{"formula": "ZnTl2SiP4", "sg": "I-42m", "xc": "r2SCAN", "volume per atom [Å^3/atom]": 22.9}
{"formula": "orthorhombic Sc₃TiGa₂Co₆", "sg": "Immm", "xc": "PBEsol+DMFT", "highest long-lived on-site d-electron moment in the paramagnetic (PM) phase [μB]": 0.201, "maximum instantaneous local moment of a d shell [μB]": 1.596, "ratio of the quasiparticle effective mass to the band mass": 1.454}